Simulation summary

HSE06+BSE run on Nb2SrBa2O8 (R-3m), in the Ba2SrV2O8 lattice finished: lowest direct exciton binding energy = 1.004 eV, lowest dipole-allowed exciton energy = 5.389 eV, index of refraction at 589 nm (excitons included) = 2.030
HSE06+BSE run on GaSnTlF6 (P3) finished: lowest direct exciton binding energy = 0.837 eV, lowest dipole-allowed exciton energy = 4.643 eV, index of refraction at 589 nm (excitons included) = 1.906
G0W0+BSE run on ordered Mg0.5Hg0.5O (R-3m), at a pressure of 4 GPa (remark: doubtful: the reference from which the result counts may be unsound) finished: lowest direct exciton binding energy = 0.537 eV
G0W0+BSE run on MoCaO4 (P2/c) finished: lowest direct exciton binding energy = 1.534 eV, lowest dipole-allowed exciton energy = 4.415 eV, index of refraction at 589 nm (excitons included) = 1.981 [experiment: MoCaO4 (powellite, tetragonal, I41/a): refractive index 1.974 (at 589 nm)]
HSE06+BSE run on wurtzite BeO (P63mc), under uniaxial strain of +2% in the [11-20] direction, other dimensions fixed finished: lowest direct exciton binding energy = 0.648 eV, lowest dipole-allowed exciton energy = 8.621 eV, index of refraction at 589 nm (excitons included) = 1.795 [experiment: unstrained BeO (bromellite (wurtzite type), P63mc): refractive index 1.719 (at 589 nm); unstrained BeO (wurtzite, P63mc): exciton binding energy 175 meV]
HSE06+BSE run on NbYO4 (P2/c), uniaxially strained by -2.4% along [100] finished: lowest direct exciton binding energy = 1.043 eV, index of refraction at 589 nm (excitons included) = 2.231
HSE06+BSE run on YSc3O6 (R-3) finished: lowest direct exciton binding energy = 0.607 eV, lowest dipole-allowed exciton energy = 5.300 eV, index of refraction at 589 nm (excitons included) = 2.090
HSE06+BSE run on BeMg3P2N6 (P1) finished: lowest direct exciton binding energy = 0.513 eV, lowest dipole-allowed exciton energy = 5.604 eV, index of refraction at 589 nm (excitons included) = 2.129
HSE06+BSE run on antifluorite Rb2O (Fm-3m) finished: lowest direct exciton binding energy = 0.616 eV, lowest dipole-allowed exciton energy = 2.731 eV, index of refraction at 589 nm (excitons included) = 2.161
HSE06+BSE run on MgRb2CsI5 (Immm) finished: lowest direct exciton binding energy = 0.725 eV, index of refraction at 589 nm (excitons included) = 2.026
HSE06+BSE run on CaHfO3 (Cmcm) finished: lowest direct exciton binding energy = 0.549 eV, index of refraction at 589 nm (excitons included) = 2.045
HSE06+BSE run on HfLa2MgO6 (R-3), in the MgLa2GeO6 lattice (remark: doubtful) finished: lowest direct exciton binding energy = 0.608 eV, lowest dipole-allowed exciton energy = 5.924 eV, index of refraction at 589 nm (excitons included) = 2.164
HSE06+BSE run on MoO3-II (P21/m), uniaxially strained by +1.5% along [001] finished: lowest direct exciton binding energy = 1.156 eV, lowest dipole-allowed exciton energy = 2.985 eV, index of refraction at 589 nm (excitons included) = 2.443 [experiment: unstrained MoO3 (Pnma): refractive index 2.3]
HSE06+BSE run on RbY2InS4 (P-6m2), +2% biaxial strain in the (11-20) plane, other dimensions held finished: lowest direct exciton binding energy = 0.398 eV, lowest dipole-allowed exciton energy = 2.640 eV, index of refraction at 589 nm (excitons included) = 2.798
HSE06+BSE run on BiTiLaO6 (P312) (remark: doubtful) finished: lowest direct exciton binding energy = 0.548 eV, index of refraction at 589 nm (excitons included) = 2.354
HSE06+BSE run on TaLaCa2O6 (C2/m) (remark: doubtful) finished: lowest direct exciton binding energy = 0.590 eV, index of refraction at 589 nm (excitons included) = 2.140